First-principles data

We ran GGA-PBEsol on CsAu3 in P63/mmc and found that its ΔH_f is 0.07 eV per atom. When ThTe2S in P21/m is calculated with r²SCAN+rVV10, the calculated minimum vertical gap between the valence and conduction bands is 0.70 eV. When BeICl in I212121 (temperature: 300, bands: hse06, carriers: holes, doping: 19) is calculated with perturbation theory (r²SCAN), the ε_∞ used in AMSET is 3.3. When CaPtSi3 in I4mm is calculated with r²SCAN, the ρ_calc is 6.04 g/cm³, the E_hull (compound itself excluded from the hull) is 10 meV per atom and the electronic DOS g(E_F) is 0.28 per eV per atom. We ran r²SCAN on NaGaGeO4 in I-4 and found that its net magnetization is 0.00 Bohr magnetons per atom. When ScTiNbO6 in P42 is calculated with HSE, the calculated VBM–CBM gap is 3.87 eV. We ran PBEsol, of the electrons alone, at long wavelengths on Li2GeWO6 in R3 and found that its refractive index (RI) is 2.304 and its linear birefringence is 0.052. We ran r²SCAN on SrO2 in I4/mmm and found that its high-frequency relative permittivity is 3.10, its lowest Γ-point optical vibrational wavenumber is 111 cm-1, its maximum phonon frequency ω_max at Γ (with NAC) is 933 cm-1, its ω_min of the polar optical modes is 170 cm-1 and its zero-frequency birefringence is 0.51. When γ-Na2BeF4 in Pnma is calculated with r²SCAN, the ρ_calc is 2.53 g/cm³, the E_hull (compound itself excluded from the hull) is -30 meV per atom and the cohesive energy is 4.60 eV per atom. Experiment gives Na2BeF4 (Pnma) a density of 2.47 g/cm³ (orthorhombic, 298 K). We ran Boltzmann equation in PET-MAD (on a structure that the potential relaxed and DFT didn't) on RaNiO2 in Cmcm (temperature: 300) and found that its phonon MFP at 50% of cumulative κ_L at 300 K from the Boltzmann transport equation with an MLIP is 6.7 nm. We ran GGA-PBEsol on Lu2AsBr2 in P-3m1 and found that its electrical resistivity anisotropy ratio (max/min) is 54.20, its electrical resistivity due to phonon scattering at 300 K along the least resistive direction is 20.00 μΩ-cm, its electrical resistivity of a square nanowire 8 nm wide at 300 K is 34.8 μΩ-cm, its τ_Drude(300 K) is 13.6 fs, its plasma frequency (PBEsol) is 3.47 eV and its phonon-limited electrical resistivity at 77 K from the Ziman formula is 5.72 μΩ-cm. We ran r²SCAN on LuInGa2O6 in P31m and found that its electron density-of-states effective mass is 0.29 m_0, its electron effective mass in the lightest direction is 0.30 m_0, its maximum directional electron effective mass is 0.30 m_0, its energy separation to the next conduction band at the CBM is 1.89 eV, its hole DOS mass is 4.48 m_0 and its effective hole mass m_h* along the direction of smallest mass is 4.39 m_0.